Computed values

## diffusion of the pair of substitutional Ge and a vacancy on Si sites along the Σ5 (310)[001] symmetric tilt grain boundary in diamond-cubic Si, charge state q = 0
PBEsol results
remark: not checked against measurements
E$_m$ along [1$\bar{3}$0]: 1.96 eV

## copper dialuminide [I4/mcm], vacancy-mediated migration of W, Al-site substitutional–vacancy pair, vacancy also on the Al site
r2SCAN results
remark: not checked against measurements; activation energies built on it missed their lab check
E$_m$ in the (110) plane: 1.30 eV
upper bound on the 3D migration barrier: 3.07 eV
peak energy of the highest impurity–vacancy exchange step, measured from the most strongly bound impurity–vacancy pair: 1.30 eV

## corundum (alumina), migration of the N interstitial, path: the lowest for long-range travel, charge -3
r2SCAN results
remark: not checked against measurements
activation barrier for hopping: 2.50 eV
pressure derivative of the migration barrier, dE_m/dP: 1.8 Å³
slope of migration energy vs. tensile biaxial strain in the (001) plane: 0 meV/%
minimum strain derivative of the migration barrier over orientations, uniaxial stress along [100] (tensile strain positive): -65 meV/%
largest (most positive) strain coefficient of the migration energy among orientations, under uniaxial tension along [100]: 99 meV/%

## diamond-cubic germanium, migration of the Cr interstitial, path: the lowest for long-range travel, charge +1
r2SCAN results
activation barrier for hopping: 0.39 eV

## tantalum disilicide [P6$_2$22], migration of the Ni interstitial
PBEsol on r2SCAN geometries results
remark: not checked against measurements
E$_m$ along [100]: 2.31 eV
3D migration barrier: 2.56 eV
E$_{sol}$ of Ni at the highest saddle point (μ_Ni = E$_{bulk}$): 3.41 eV

## fluorite-type cobalt disilicide, migration of the H interstitial, path: the lowest for long-range travel
RPBE results
remark: not checked against measurements
activation barrier for hopping: 0.21 eV
pressure derivative of the migration barrier, dE_m/dP: 1.3 Å³
biaxial strain sensitivity of the activation energy for migration, (001) plane, tension positive, signed minimum over orientations: -75 meV/%
dE_m/dε for in-plane biaxial strain, (001) plane (ε > 0 in tension, max. over orientations): 118 meV/%
minimum strain derivative of the migration barrier over orientations, uniaxial stress along [100] (tensile strain positive): -82 meV/%
largest (most positive) strain coefficient of the migration energy among orientations, under uniaxial tension along [100]: 36 meV/%

## tantalum [Im$\bar{3}$m], vacancy-mediated migration of Ru, Ta-site substitutional–vacancy pair, vacancy also on the Ta site
PBEsol on r2SCAN geometries results
remark: not checked against measurements
3D migration barrier: 1.90 eV
peak energy of the highest impurity–vacancy exchange step, measured from the most strongly bound impurity–vacancy pair: 1.90 eV
solute–vacancy binding enthalpy at 0 K (positive when the pair is bound): 0.27 eV

## zinc-blende boron nitride, migration of the Ru interstitial, path: the lowest for long-range travel, charge +2
HSE06 results
remark: not checked against measurements
activation barrier for hopping: 3.79 eV
pressure derivative of the migration barrier, dE_m/dP: -1.4 Å³
biaxial strain sensitivity of the activation energy for migration, (001) plane, tension positive, signed minimum over orientations: -60 meV/%
dE_m/dε for in-plane biaxial strain, (001) plane (ε > 0 in tension, max. over orientations): 129 meV/%
minimum strain derivative of the migration barrier over orientations, uniaxial stress along [110] (tensile strain positive): -73 meV/%
largest (most positive) strain coefficient of the migration energy among orientations, under uniaxial tension along [110]: 103 meV/%